DFT results

* fluorite CaF2, magnesium interstitial: DD-RSH-CAM (remark: the guest may have taken a host atom's site) closest magnesium–fluorine distance, charge state 0 1.99 Å
* rhombohedral YOF (R-3m, No. 166), magnesium atom occupying an yttrium lattice site: DD-RSH-CAM (remark: this charge state isn't settled) closest magnesium–fluorine distance, charge state +3 1.98 Å, distance of the Mg atom from the lattice site, charge +3 0.66 Å